DFT results

r²SCAN predicts that sigma-5 (210)[001] symmetric tilt grain boundary in fcc Rh with Si impurity (most compressed Rh substitutional site, solute coverage 1/0.81 nm⁻²) (remark: this method missed its lab check) has an E_seg relative to a substitutional site in bulk Rh (negative if bound) of -0.16 eV.
r²SCAN predicts that Cl at the Rh(111)/TaN(0001) coincidence interface with Ta-terminated WC-type TaN (solute at an Rh site, 3.3 Å from the interface plane, 1.00 nm² of interface per solute atom, matching 16:13 surface unit cells, rotated 13.9°, TaN at 1.5% and 1.5% strain) (remark: not checked against measurements; an idealized interface, with no sites tried inside the TaN) has an E_seg relative to a substitutional site in bulk Rh (negative if bound) of -0.60 eV.